interstitial H near the interface of amorphous HfO2 on amorphous SiO2, 0.5 Å into the amorphous SiO2 from interface 2, bonded to 1 O at charge +1, bonded to 1 Si at charge -1 by r²SCAN (remark: one site in one model; the same calculation in HSE06 missed its lab check) → transition level above valence band of amorphous HfO2 (+1/-1) 3.24 eV
V_O near the a-HfO2/a-InGaZnO4 interface, distance to interface 1 = 0.8 Å, in a-HfO2, nearest neighbors 1 × Ga, 2 × Hf, 1 × Zn by HSE06 (remark: one site in one model; one charge is only metastable; a nearby site is lower; a lower state of another sort isn't counted; includes a wider rearrangement of the stack; not converged with the cell's size; a lower structure may be missing; this method missed its lab check) → transition level above valence band of amorphous HfO2 (+2/0) 3.62 eV, transition level below conduction band of amorphous HfO2 (+2/0) 1.94 eV
V_O near the a-HfO2/a-Al2O3 interface, interface 2, depth 5.2 Å into a-HfO2, 4 hafnium neighbors by HISS (remark: one site in one model; a metastable level in HSE06; the same calculation in HSE06 missed its lab check) → transition level above valence band of amorphous HfO2 (+1/0) 4.37 eV
interstitial O near the interface of amorphous HfO2 on amorphous In3GaZn2O8, 5.9 Å into the amorphous HfO2 from interface 1, bonded to 2 Hf + 1 O at charge +2, bonded to 3 Hf at charge -2 by HSE06 (remark: one site in one model; the glass itself may hold the carrier; includes a wider rearrangement of the stack; the defect moves or rebonds away from this site; not converged with the cell's size; this method missed its lab check) → transition level above valence band of amorphous HfO2 (0/-2) 1.94 eV, transition level below conduction band of amorphous HfO2 (0/-2) 3.61 eV